HSE06 hybrid DFT predicts that a (001)-oriented surface of monoclinic AuNiY (P21/c, monoclinic) (6.8 Å slab) has a work function φ of 3.8 eV.

PBEsol+SOC gives a (10-10)-oriented surface of trigonal CeLi3Sb2 (P-3m1, trigonal) (15.7 Å slab) a work function φ of 3.5 eV.

HSE06 hybrid DFT gives a (110)-oriented surface of tetragonal Mg2CaBa3 (P4/mmm, tetragonal) (9.0 Å slab) a work function φ of 2.5 eV.

r2SCAN meta-GGA gives a (001)-oriented surface of monoclinic Au2Ca5 (C2/c, monoclinic) (3.8 Å slab) a work function φ of 2.7 eV.